| Compound | System | Method | Remark | ΔVL on adsorption with respect to the adsorbate-free substrate [eV] |
|---|---|---|---|---|
| α-cristobalite SiO2(101) with 4.9 single silanols per nm² | adsorbed product of the step O-Zr(NMe2)3* + NH3 → O-Zr(NH2)(NMe2)2* + HNMe2 (earlier: Zr(NMe2)4 binds at O-H and loses NMe2 as HNMe2), coverage 0.61 per nm² | r²SCAN on r²SCAN+rVV10 geometries | the product may have lower forms | -0.47 |